Pb6S5Se [P2/m, monoclinic]
functional: DFT (PBEsol)
calculated energy separation between the highest filled and lowest empty states: 0.078 eV
calculated largest energy gap near the Fermi level: 0.358 eV

NbWS4 (niobium tungsten sulfide) [P-6m2, hexagonal], W_i^0, relative to the pure elements, supercell of 24 atoms
functional: PBE+D3(BJ)
formation energy: 0.18 eV